First-principles data

compound, space group, system, theory, remark, result
CdGaAsS, R3m, -, DFT (r2SCAN), -, wavenumber of the most intense Raman band 257 1/cm; area percentage of the strongest Raman peak 60; scattering efficiency of the strongest Raman line 2600 ×10⁻⁹ per cm per sr; total Raman scattering efficiency S 4300 ×10⁻⁹ per cm per sr; average electronic dielectric constant 8.44
ZrVSi, P4/nmm, -, DFT (r2SCAN), -, square root of the c-axis mean-square displacement (MSD) of Zr at 298 K 0.058 angstrom; rms vibrational amplitude of zirconium in a direction perpendicular to c at 298 K 0.060 angstrom; square root of the c-axis mean-square displacement (MSD) of V at 298 K 0.055 angstrom; rms vibrational amplitude of vanadium in a direction perpendicular to c at 298 K 0.069 angstrom; square root of the c-axis mean-square displacement (MSD) of Si at 298 K 0.066 angstrom; rms vibrational amplitude of silicon in a direction perpendicular to c at 298 K 0.066 angstrom
YCuS₂, Pnma, -, DFT (r2SCAN), -, Y phonon band center 143 1/cm; Cu phonon band center 101 1/cm; S phonon band center 244 1/cm
CdCl2, R-3m, at 300 K, r²SCAN+rVV10, -, median free path of the heat carriers 18 nm; median phonon group velocity (heat-carrying modes) 2.0 km s⁻¹; median heat-carrier lifetime 8.2 ps
HfO2, P42/nmc, holes, HSE06 + SOC, -, thermopower at room temperature for a doping level of 1e+18 cm⁻³ 755 μV K⁻¹; thermopower at room temperature for a doping level of 1e+19 cm⁻³ 558 μV K⁻¹; thermopower at room temperature for a doping level of 1e+20 cm⁻³ 364 μV K⁻¹; thermopower at room temperature for a doping level of 1e+21 cm⁻³ 190 μV K⁻¹
YCuO₃, Pbcm, conduction electrons, HSE06 + SOC, -, thermopower at 600 K for a doping level of 1e+18 cm⁻³ -810 μV K⁻¹; thermopower at 600 K for a doping level of 1e+19 cm⁻³ -612 μV K⁻¹; thermopower at 600 K for a doping level of 1e+20 cm⁻³ -414 μV K⁻¹; thermopower at 600 K for a doping level of 1e+21 cm⁻³ -225 μV K⁻¹
AgInSeS, I2₁2₁2₁, -, hybrid DFT (HSE06), -, high-frequency relative permittivity 6.56; refractive index (RI) 2.56; optical anisotropy Δn 0.017; reflectance R (hν < Eg) 0.192; clamped-ion polarisability 16.0 Å³ per formula unit
AgGaOS, P2₁/c, mobile holes (h⁺), r²SCAN + SOC, "The undoped crystal's own electrons and holes change the coefficient by 10 μV/K or more up to 10¹⁸ per cm³ at 900 K, and the second set's often at heavier doping and lower temperature too. Those values hang on the gap, and on giving electrons and holes the same relaxation time. r2SCAN usually makes a gap too narrow. HSE06 gives these bands a gap of 1.91 eV", thermopower at 600 K for a doping level of 1e+18 cm⁻³ 780 μV K⁻¹; thermopower at 600 K for a doping level of 1e+19 cm⁻³ 582 μV K⁻¹; thermopower at 600 K for a doping level of 1e+20 cm⁻³ 384 μV K⁻¹; thermopower at 600 K for a doping level of 1e+21 cm⁻³ 187 μV K⁻¹
NiScGaO₄, Imma, -, r²SCAN+U, -, Ni phonon band center 221 1/cm; Sc phonon band center 296 1/cm; Ga phonon band center 243 1/cm; O phonon band center 459 1/cm
Ba5ZrN4F2, Amm2, electrons, r²SCAN + SOC, -, maximum PF/τ at room temperature 3.5 ×10¹⁰ W/(m K² s); maximum PF/τ at 600 K 9.2 ×10¹⁰ W/(m K² s); maximum PF/τ at 900 K 15 ×10¹⁰ W/(m K² s)
K₂Mg(CO₃)₂, R3̄m, -, DFT (r2SCAN), without LO-TO splitting, highest optical phonon frequency at Γ 1443 1/cm
As₂O₃, P2₁, -, r²SCAN+rVV10 and r²SCAN, -, elastic tensor component C44 8.7 GPa; elastic tensor component C55 12.1 GPa; elastic tensor component C66 25.8 GPa; elastic tensor component C15 -5.3 GPa; elastic tensor component C25 2.4 GPa; elastic tensor component C35 -3.2 GPa